With r2SCAN+rVV10//rev-vdW-DF2, we obtain for the dissociation of adsorbed CH3O into adsorbed HCHO and H on the Co/Si-terminated CoSi(100) surface (remark: not checked against measurements; the energy of spin polarization is rev-vdW-DF2's; the slab's lower magnetic state isn't used) a reaction energy relative to isolated adsorbed species, without coadsorbate interactions of 0.50 eV.
With r²SCAN, we obtain for vacant O site near the boundary between non-crystalline HfO2 and non-crystalline InGaZnO4 (0.1 Å into the amorphous InGaZnO4 from interface 2, total charge +2, reaction: H in the O vacancy + H on a nearby anion → the vacancy + H2) (remark: one path at one site in one model; the reactants have a lower arrangement; not checked against measurements) a forward energy barrier of 0.66 eV and a reaction energy of 0.52 eV.
With PBE0-D3(BJ)//ωB97X-D3(BJ), we obtain for the reaction FeBr(CO)4(g) → FeBr(CO)3(g) + CO(g) (remark: not checked against measurements; a ground state's spin is unsure) a BDE(0 K) of 1.09 eV.
With B2GP-PLYP-D3(BJ)//ωB97X-D3(BJ), we obtain for the gas-phase dissociative ionization e⁻ + In(CH2Ph)Cl2 → InCl2⁺ + CH2Ph + 2 e⁻ (remark: not checked against measurements; spin-contaminated) a thermodynamic threshold energy at 0 K of 10.45 eV.
Calculations on the reaction 1/2 Cl2(g) → Cl(surface) on clean Al(100) surface after uptake of 6.3 Cl atoms/nm² (lateral cell area of 1.27 nm²) with rev-vdW-DF2//r2SCAN+rVV10 (remark: r2SCAN+rVV10 missed its lab check; a rebuilt layer, which a real surface needn't reach) yield a cumulative average reaction energy up to this coverage, starting from zero of -2.24 eV and an avg. reaction energy, initial coverage 3.1 nm⁻², final coverage as stated of -2.27 eV.
Calculations on the reaction MoF4* → MoF3* + F* on Si-terminated Mo5Si3(110) with rev-vdW-DF2 (remark: this method missed its lab check; the saddle is mainly another motion than the bond's breaking; further bonds break past the saddle) yield a forward barrier Ea,fwd, referenced to the adsorbed reactant of 0.20 eV.
With r²SCAN, we obtain for a Ga atom (bonded to 5 O; 3.93 Å from the defect) at an O vacancy (charge +2; the missing O was bonded to 3 In and 1 Zn; nearest metals In at 2.2 Å, In at 2.2 Å, In at 2.4 Å, Zn at 2.9 Å and In at 3.6 Å) in amorphous In-Ga-Zn oxide (In:Ga:Zn = 2:1:1) (remark: such values missed their lab check; a learned potential made the glass; includes a lasting rearrangement of the glass) a C_Q(⁷¹Ga) of 12.0 MHz and an electric field gradient asymmetry parameter of 0.24.
Calculations on bulk SiGe (F-43m) in which 3.12% of the germanium sites are occupied by indium (impurity density 7.3×10²⁰ cm⁻³) (ordered alloy, periodically repeated neutral dopants, lattice constants fixed at the undoped r2SCAN values, no SOC) with LAK on r2SCAN geometries (remark: the same calculation in HSE06 missed its lab check) yield a calculated doping-induced band gap change between the host-like band edges of -0.115 eV.
Calculations on (La, Al)-codoped ZrO2 in the antipolar Pbca structure (6.25% and 6.25% cation substitution, respectively, with compensating vacancies at 3.12% of O sites) (relaxed lattice parameters and positions (zero stress), one Zr28La2Al2O62 SQS, no configurational averaging) with r²SCAN (remark: not checked against measurements) yield a pseudocubic short-axis length of 5.084 Å, a pseudocubic lattice parameter bpc, with apc ≤ bpc ≤ cpc of 5.139 Å and a longest pseudocubic lattice parameter of 5.227 Å.
Calculations on Na at an W site in a-W4N (arithmetic mean over sites) with r²SCAN (remark: a learned potential made the glass) yield an electrons lost by Na according to Bader charge analysis of 0.72 e, a Bader volume of Na of 6.5 Å^3, a Na magnetic moment of 0.0 μ_B and a shortest interatomic distance from Na of 2.41 Å.
Calculations on dissociation of adsorbed MoOCl into MoCl* and O* on Si-terminated t-MoSi2(112) (tetragonal) with optB88-vdW//rev-vdW-DF2 (remark: the same calculation in rev-vdW-DF2 missed its lab check) yield a forward barrier Ea,fwd, referenced to the adsorbed reactant of 1.00 eV.
Calculations on a Zn atom (neighbours O at 1.92 and 2.00 Å; nearest metal Zn at 2.74 Å; 1.84 Å from the defect) with the most spin in its sphere at an O vacancy (charge +1; the missing O was bonded to 1 Ga and 2 Zn; nearest metals Zn at 1.8 Å, Zn at 2.6 Å, Ga at 3.5 Å, Zn at 3.6 Å and Zn at 3.6 Å) in amorphous form of InGaZnO4 with LAK on r2SCAN geometries (remark: a learned potential made the glass; it may ionize in a larger cell; this form is never the stable one in HSE06) yield an atomic s spin population ρs in the PAW sphere of 0.161 electrons, a np↑ − np↓ within the atomic PAW sphere of 0.067 electrons and an atomic d spin population ρd within the PAW radius of -0.004 electrons.
With r2SCAN+rVV10, we obtain for wurtzite AlN containing 8.33 at.% scandium relative to total cations ((0001) film, εxx = εyy = +3%, single SQS cell (Al44Sc4N48), single ferroelectric domain) (remark: not checked against measurements) an out-of-plane d33,f of a substrate-clamped film of 10.17 pm/V.
With r2SCAN + Boltzmann transport with a constant relaxation time, we obtain for Ni12Lu2As7 in P-6 (crystal structure from r2SCAN) (remark: this method missed its lab check on Hall coefficients for a constant mean free path; so anisotropic that a polycrystal's value can lie far from the mean) a normal Hall coefficient at 295 K (low field along a, negative for n-type conduction) of 3.35 ×10⁻¹⁰ m³/C, a 295 K low-field ordinary Hall coefficient (B along c, electrons negative, holes positive) of 12.5 ×10⁻¹⁰ m³/C and a low-field ordinary Hall constant at 295 K, averaged over field directions (positive if hole-like) of 6.41 ×10⁻¹⁰ m³/C.
With optB88-vdW//rev-vdW-DF2, we obtain for the reaction Ni(dmap)* → Ni(CH3N(CH3)CH2C(CH3)O)* + H* on Ni-terminated δ-Ni2Si(100) (axes b < a < c) (dmap: 1-dimethylamino-2-propoxide) (remark: this method puts whole depositions too far uphill) a reaction energy relative to isolated adsorbed species, without coadsorbate interactions of 0.50 eV.
With RPBE//rev-vdW-DF2, we obtain for the reaction SiCH3* → CH3* + Si* on Si-terminated CoSi2(111) precovered with 16.1 Si per nm² (simulation cell of 1.12 nm² in the surface plane) (remark: not checked against measurements) a reaction energy relative to isolated adsorbed species, without coadsorbate interactions of -0.15 eV.
Calculations on the reaction Cl* + H* → HCl(g) (recombinative desorption) with one atom from each of two neighbouring top atoms that aren't dimerised (GeH-Cl and GeH-H) on otherwise H-passivated Ge(001) 2×1 strained −1.5% in plane (2.48 nm² slab cell) with r2SCAN+rVV10 (remark: this method missed its lab check on barriers; a lower path may exist) yield an activation energy barrier (Ea) of 1.92 eV and a reverse barrier from the adsorbed products of 1.54 eV.
With HSE06, we obtain for an O vacancy with added N near the interface of amorphous SiO2 on amorphous InGaZnO4 (model 2) (1.7 Å into the amorphous SiO2 from interface 1) (remark: one site in one model; includes a wider rearrangement of the stack; not checked against measurements) a ΔE of the passivation reaction with N2 molecules as reference, EF = midgap of a-InGaZnO4 (ΔE < 0 exothermic) of 1.07 eV and an energy of reaction for passivation from NH3 with 3/2 H2 given off, Fermi energy at midgap of amorphous InGaZnO4 (negative = exothermic) of 2.18 eV.
With rev-vdW-DF2, we obtain for CCC(C)CCHC(C)O adsorbed on the Ru(10-11) surface (remark: this method missed its lab check) a formation energy relative to CH4(g), H2O(g) and H2(g) of 9.55 eV.
Calculations on a C atom (in C3H6O; bonded to O and 2 C, and to O of the surface) of reacted acetone (inserted into a surface Si-O bond) on amorphous SiO2 bearing 4.1 fluorine atoms per square nanometer (adsorption density 0.69 nm⁻²) with HSE06 ΔSCF on r2SCAN+rVV10 geometries (remark: its lab check passed, but had no case like this; one small patch, and a learned potential made the glass; the surface is metastable, as it has a lower form; other products may be lower) yield a C 1s core ionization energy (relative to the vacuum level of the surface with no adsorbate, calibrated using one experimental peak) of 294.61 eV.
With LDA, we obtain for polar orthorhombic Hf0.5Zr0.5O2 (space group 29) with a cation-site Ti fraction of 6.25% ((001) epitaxial film, biaxial strain of 0%, alloy modelled by one Hf15Zr15Ti2O64 SQS, spatially uniform switching via a tetragonal structure) (remark: not checked against measurements) a transition-state energy for polarization switching, relative to the initial polar state of 60.4 meV per formula unit, a reaction energy of polarization switching, E_final − E_initial, without dopant rearrangement of 2.2 meV per formula unit and a Psp (half the switching charge along c) of 57.3 μC/cm2.
Calculations on a surface Ir atom (bonded to 9 Ir, and to Al of the adsorbate; 1.2 Å below the adsorbate-free surface's top heavy atom) beside reacted AlHMe2 (split into CH3Al (on Ir and O), H (on Ir) and CH3 (on O)) on Ir(111), with a quarter layer of O in fcc hollows (2×2) (coverage 0.98 per nm²) with RPBE ΔSCF on r2SCAN+rVV10 geometries (remark: its lab check passed, but had no case like this; other products may be lower) yield a BE(Ir 4f7/2) relative to the Fermi edge with single-line experimental calibration of 60.40 eV and an iridium 4f7/2 core-electron binding energy shift (ΔCEBE) from the same level in the substrate of -0.40 eV.
With B3LYP-D4/C-PCM, we obtain for the first transition state in the aqueous cleavage of the Si-Si bond of SiH3-SiH3 (a cluster model of silicon) by HF2⁻ (3 further explicit waters, etchant at 1 mol/L, associative path; at this point: Si-F forms and 2 H transfers) an internuclear distance of the scissile Si–Si bond to the leaving group of 2.406 Å, a magnitude of the imaginary vibrational frequency of 144 cm-1, a r(Si–F, forming) of 2.125 Å and an attack angle relative to the bond to the leaving group of 178 deg.
Calculations on the removal of one surface atom as SiBr4(g) on HBr-covered Si(100), 3.4 molecules/nm² adsorbed on the clean p(2×2) buckled-dimer reconstruction (lateral cell area of 1.18 nm²) with HSE06//r2SCAN+rVV10 (remark: not checked against measurements; an upper bound) yield an E_removal (easiest site found, any ligands from the surface) of 6.64 eV.
With ωB97X-D3(BJ), we obtain for gaseous PhOMe (name: anisole) a ZPVE of 3.665 eV.
Calculations on wurtzite Al0.67Sc0.33N containing 8.33 at.% gadolinium relative to total cations (relaxed lattice parameters and positions (zero stress), one Al28Sc16Gd4N48 SQS, no configurational averaging) with r2SCAN+rVV10 yield an Al effective coordination number of 4.0, an average bond distance of Al to its bonded neighbors of 1.916 Å, a Sc effective coordination number of 4.0, an average bond distance of Sc to its bonded neighbors of 2.088 Å, a Gd effective coordination number of 4.1 and an average bond distance of Gd to its bonded neighbors of 2.243 Å.
Calculations on the gas-phase reaction CaBr2 → CaBr + Br with PBE0-D3(BJ) (remark: not checked against measurements) yield an enthalpy of bond dissociation at 298 K of 418.8 kJ mol⁻¹ and a ΔS(298 K, 1 bar) for the reaction of 121 J/(mol K).
With r2SCAN+rVV10, we obtain for wurtzite AlN containing 16.7 at.% scandium relative to total cations (zero stress, one Al40Sc8N48 special quasirandom structure (SQS), single-domain) a C11 of 353 GPa, a C12 of 147 GPa, a C13 of 125 GPa, a C33 of 285 GPa and a C44 of 111 GPa.
Calculations on Pca2₁ ZrO2 with 3.12% Co on cation sites, compensated by vacancies on 1.56% of O sites (at zero stress, single quasirandom Zr31CoO63 supercell without domain walls, tensor axes: 1 long axis, 3 along P (P = 0 in fluorite)) with LDA (remark: not checked against measurements; the gap is narrow, which makes responses unsure) yield a piezoelectric coefficient e33 of -1.75 C/m2, a piezoelectric coefficient e31 of -1.17 C/m2, a piezoelectric coefficient e32 of -1.82 C/m2, a piezoelectric coefficient e15 of -0.18 C/m2 and a piezoelectric coefficient e24 of 0.75 C/m2.
With ωB97M-V//ωB97X-D3(BJ), we obtain for the dissociation of gas-phase AlHBr2⁺ into AlHBr⁺ and Br (remark: not checked against measurements) a fragmentation energy at 0 K of 1.21 eV.
Calculations on a twofold-coordinated N with a dangling bond (bonded to two Si) near the Si4O5N2/Si(001) interface (4.6 Å into the amorphous Si4O5N2 from interface 2, total charge 0, reaction: N-H + H′2 → N-H′ + HH′) with HISS (remark: one path at one site in one model; not checked against measurements) yield a ΔETS relative to a lone neutral passivated DB and H2 gas of 3.48 eV and a relative energy of the final state (zero = neutral passivated site alone + H2 gas) of 0.10 eV.
With ωB97M-V/SMD//B3LYP-D4, we obtain for the aqueous GeF3-OGe(OH)3 + H2O2 reaction (Ge–O cleaved, etchant O–O bond preserved, GeO2 cluster model) (associative pathway, 3 additional explicit waters, etchant concentration 1 mol/L) (remark: this method missed its lab check; no saddle was found, so a constrained structure stands in for it) an electronic energy of the Ge–O bond-forming first transition state with respect to the separated reactants of -45.8 kJ mol⁻¹.